Simulation summary

crystal	space group	system	method	remark	result
HF/m-ZrO2(-111) (clean surface)	-	coverage 0.75 per nm², reacted: split into F (on Zr) and H (on O), 1 F-H bond opened	rev-vdW-DF2//r²SCAN+rVV10	not checked against measurements; other products may be lower	energy change on reactive adsorption of the gas-phase molecule (negative if exothermic) -1.84 eV
reaction Mo(N(CH3)2)3* → Mo(N(CH3)2)2* + N(CH3)2* on Mo(110)	-	-	rev-vdW-DF2	-	Mo-N bond length in the transition state (breaking bond) 2.90 angstrom; transition-state imaginary-mode wavenumber with immobile slab atoms, sign dropped 170 cm-1; net Bader charge of the adsorbate at the transition state -0.55 e; zero-point vibrational energy correction to the forward reaction barrier -0.04 eV
amorphous Al2O3 with 7.2 OH per nm², carrying the product of O-H* + Ru(PhEt)(Et-chd) → O-Ru(PhEt)(Et-chd·H)*	-	reaction Ru(PhEt)(Et-chd·H)* + H2 → RuH(PhEt)* + Et-chd·H2, 1.11 nm² cell, gas at 10 Pa	transition-state theory on ωB97M-V//r²SCAN+rVV10	not checked against measurements; a higher saddle may lie on the way; a lower path may exist; its electronic state is in doubt; one patch of a glass that a learned potential made; the slab has a lower form; with estimated vibrations	lg(r_net / s⁻¹) per site, competing pathways excluded, T = 150 °C -14.9; lg(r_net / s⁻¹) per site, competing pathways excluded, T = 250 °C -11.4; lg(r_net / s⁻¹) per site, competing pathways excluded, T = 350 °C -8.9; lg(r_net / s⁻¹) per site, competing pathways excluded, T = 450 °C -7.1
a-InGaZnO4 (cooling rate 3 K/ps)	-	hydroxyl's H at interstitial H (charge -1; with two electrons trapped on metals)	r²SCAN	such values missed their lab check, which had only other elements; a learned potential made the glass; some sites may ionize in a larger cell; some sites aren't minima in HSE06; most sites include a lasting rearrangement of the glass; most sites are probably less stable than at charge +1	²H quadrupole coupling e²qQ/h (C_Q), average magnitude over 28 sites 0.236 MHz; min abs(C_Q) for ²H over 28 sites 0.136 MHz; largest absolute ²H quadrupole coupling constant C_Q among 28 sites 0.312 MHz; standard deviation (1σ) of the magnitude of the ²H quadrupolar coupling constant C_Q over 28 sites 0.047 MHz; ²H nuclear quadrupole coupling constant C_Q for H on O coordinated to 1 Ga and 1 Zn (mean absolute value, 3 sites) 0.228 MHz; ²H nuclear quadrupole coupling constant C_Q for H on O coordinated to 2 In and 1 Zn (mean absolute value, 3 sites) 0.224 MHz
amorphous In-Ga-Zn-O (In:Ga:Zn = 1:1:4)	-	11 O atoms (those within 4 Å of the defect) at an O vacancy (charge +2; the missing O was bonded to 2 Ga and 1 Zn; nearest metals Zn at 2.6 Å, Ga at 3.0 Å, Zn at 3.1 Å, Ga at 3.1 Å and In at 3.1 Å)	r²SCAN	not checked against measurements; a learned potential made the glass; includes a lasting rearrangement of the glass; without the cell's charged background, about 0.2 eV higher per unit of positive charge	mean initial-state ΔEB(O 1s) relative to the same atoms with no defect 0.00 eV
first transition state in the aqueous cleavage of the Si-O bond of Si(CH3)3-OSiH3 (a cluster model of a low-k organosilicate) by F⁻ with NH4⁺	-	3 further explicit waters, etchant at 1 mol/L, its parts already together, associative path; at this point: Si-F forms	ωB97M-V/SMD//B3LYP-D4	-	WBI of the Si–O bond to the leaving group 0.54; IAO-derived charge of the silicon center 1.54 e; partial charge on the leaving oxygen from intrinsic atomic orbital analysis -1.01 e; Wiberg bond index of the forming Si–F bond 0.20
copper	Fm-3m, #225	Hf_Cu at the ISF on the (111) plane	RPBE on r²SCAN geometries	not checked against measurements	ΔE_seg (site adjacent to the fault plane, nearest position, negative = segregation favored) -0.027 eV
amorphous HfO2 with 6.7 OH per nm²	-	surface O atom (bonded to 2 H and Hf; donating an H bond to Cl, donating an H bond to O; 1.2 Å below the adsorbate-free surface's top heavy atom) beside intact adsorbed AlCl3, coverage 0.84 per nm²	r²SCAN on r²SCAN+rVV10 geometries	one small patch, and a learned potential made the glass; a bond of the surface opens	ground-state partial charge on O from Bader analysis -1.38 e; Bader charge on O in the core-hole state, including the charge of the hole -1.05 e
α-quartz silicon(IV) oxide	-	vacancy–H defect pair (V_{O}–H_{i}), charge 0, spin 1/2, about C1 symmetry, nucleus: O with 2 Si at 1.62 to 1.64 Å, 1.64 Å from the atom with the most spin	r²SCAN on HSE06 geometries	this charge is never the stable one; in a test radical the isotropic part was over 25% off the all-electron value	¹⁷O isotropic hyperfine coupling constant -53.3 MHz; uniaxial hyperfine constant b of the oxygen-17 nucleus (A∥ = a + 2b) -12.2 MHz
beta-trisilicon tetranitride	P63/m, #176	N interstitial, net spin moment: 0 μB for charge -1, 1 μB for charge -2, metastable defect configuration for charge -1	HSE	one charge is never the lowest (negative U)	(−1/−2) level relative to the valence band maximum 4.11 eV; (−1/−2) level's depth below the conduction band minimum 1.65 eV
one Mn atom on free-standing monolayer 1H-WSe2 with a vacancy of one W and all its six Se neighbours	-	where it lands, in a periodic sheet of 74 atoms	r²SCAN+rVV10	-	highest occupied level relative to vacuum on the atom side -5.20 eV; LUMO energy relative to the vacuum level on the atom's side -5.06 eV
the gas-phase dissociative ionization e⁻ + SnCl(OH) → Sn(OH)⁺ + Cl + 2 e⁻	-	-	PBE0-D3(BJ)//ωB97X-D3(BJ)	not checked against measurements	0 K thermochemical threshold energy 10.88 eV
β-gallium sesquioxide	C2/m, #12	Sn replacing Ga, Ga_oct site, charge state +1, n_def = 1 × 10²⁰ cm⁻³, scattering by free carriers not included	HSE06 (partly with r²SCAN force constants) + T-matrix and Boltzmann transport	the same calculation in r2SCAN missed its lab check on dopants that give free carriers; the defect's scattering is probably a little low; the longest shear waves are probably too slow	average rate of phonon scattering by defects at 1 THz from bond-stiffness changes alone 0.037 ns⁻¹
W(110) (clean surface)	-	reaction Si(nBu)(OH)3 → Si(nBu)(OH)2* + OH* (Si(nBu)(OH)3 = butyltrihydroxysilane), 10 Pa gas pressure, 1.13 nm² cell	transition-state theory on r²SCAN+rVV10	this method missed its lab check on sticking probabilities; the adsorbed molecule has a nearly broken bond	Arrhenius activation energy referenced to the adsorbed state at 250 °C 0.16 eV; lg(A/s⁻¹) for the forward reaction of the adsorbed reactant, T = 250 °C 13.4; decadic logarithm of the rate coefficient in s⁻¹ for reaction out of the adsorbed state at 250 °C 11.9; log10 of forward reaction events per site per second at 250 °C, disregarding the reverse reaction 4.3
wurtzite GaN with La on 8.33% of the cation sites	-	(0001) film at -3% biaxial strain, one quasi-random Ga44La4N48 cell, lowest unconstrained path found for polarization reversal in 48 formula units	r²SCAN+rVV10	not checked against measurements	switching barrier Eb 94.4 meV per formula unit
dimerized Si(100)-(2×1) slab with one Si–OH and one Si–H bond per dimer (all Si–OH on the same side of the row)	-	band of the antisymmetric C-H stretch of CH3 bonded to Si (6 modes per cell) at the reacting site after the step O-H* + SiMe3(NMe2) → O-SiMe3* + HNMe2, slab model with a cell area of 1.2 nm²	r²SCAN+rVV10	the product may have lower forms	intensity-weighted average harmonic wavenumber 3096 cm-1; anharmonic wavenumber ν̃_anh (Morse approximation) 2968 cm-1; harmonic wavenumber with deuterium substituted for hydrogen 2289 cm-1
a-Si:H with 10 at.% H (H12Si108 model)	-	one HF molecule, at one cell's bottleneck, in a ring of 16 Si atoms, centred 1.39 Å from the nearest atom of the undisturbed glass, closest contact H to H 1.22 Å, at the transition state	r²SCAN+rVV10	a learned potential made the glass; for the intact gas, which may also react with the glass	QTAIM charge of the molecule -0.12 e; molecular bond length 0.970 angstrom; displacement of the most displaced atom of the amorphous host 0.76 angstrom; strain energy stored in the glass 0.58 eV
vacancy left by removing one Si atom from the Ir/Si-terminated (010) surface of MnP-type IrSi	-	ideal, unreconstructed surface	RPBE + transition-state theory with r²SCAN vibrations	the same calculation in r2SCAN missed its lab check on pure metals' adatoms; the perfect crystal would probably distort at 0 K; a lower path may exist; this ideal face wouldn't be stable in equilibrium; the crystal distorts easily, so it may depend on the cell; may not be converged with the cell's size	decimal logarithm of the thickness-weighted surface mass diffusivity δD in cm³/s at 100 °C, [100] direction, in the stoichiometric crystal -30.8; decimal logarithm of the thickness-weighted surface mass diffusivity δD in cm³/s at 300 °C, [100] direction, in the stoichiometric crystal -23.2; decimal logarithm of the thickness-weighted surface mass diffusivity δD in cm³/s at 400 °C, [100] direction, in the stoichiometric crystal -21.1
gaseous SeCl3	-	name: selenium trichloride	ωB97M-V//ωB97X-D3(BJ)	-	contribution of selenium 4p atomic orbitals to the molecular orbital holding the excess electron in the relaxed anion 66 %; contribution of chlorine 3p atomic orbitals to the molecular orbital holding the excess electron in the relaxed anion 33 %; root-mean-square radius of the excess electron's orbital at the optimized anion geometry 1.9 angstrom
tetragonal (P42/nmc) Hf0.5Zr0.5O2 doped with 12.5 at.% Ce (cation basis)	-	Hf14Zr14Ce4O64 SQS supercell, one configuration, matched to the polar phase's (001) plane at -2% biaxial strain, own lowest-energy orientation	GGA-PBEsol	not checked against measurements	mean optical dielectric constant 5.74
an isolated pair of neutral Cs and Ta atoms	-	lowest electronic state found, classical scattering by the repulsive part of the potential, by centre-of-mass energy	scalar-relativistic PBE0	not checked against measurements	diffusion cross-section Q⁽¹⁾ at E = 100 eV 5.95 Å²; diffusion cross-section Q⁽¹⁾ at E = 300 eV 3.80 Å²; diffusion cross-section Q⁽¹⁾ at E = 1000 eV 2.15 Å²; diffusion cross-section Q⁽¹⁾ at E = 3000 eV 1.20 Å²
AlCl3 on the 0.25 ML fcc-O (2×2) precovered Ir(111) surface	-	molecular adsorbate, areal density 0.98 nm⁻²	rev-vdW-DF2	not checked against measurements; counts from the monomer, though the vapour can be largely dimers	adsorption energy E_ads (negative = exothermic) -2.00 eV
Ni(CO)4* on the Ni-terminated δ-Ni2Si(100) surface (axes b < a < c)	-	-	rev-vdW-DF2	this method missed its lab check on binding energies; some starts fell apart, so it may be short-lived	Gibbs adsorption energy within the harmonic approximation at 200 °C and 10 Pa -0.73 eV; Gibbs adsorption energy within the harmonic approximation at 300 °C and 10 Pa -0.47 eV; Gibbs adsorption energy within the harmonic approximation at 400 °C and 10 Pa -0.21 eV
B at the (20-21)[1-210] symmetric tilt grain boundary in hcp Ru	-	one solute atom per 0.72 nm²	r²SCAN	this method missed its lab check	E_seg at the most stable segregation site, relative to an interstitial site in bulk Ru (negative if bound) -1.56 eV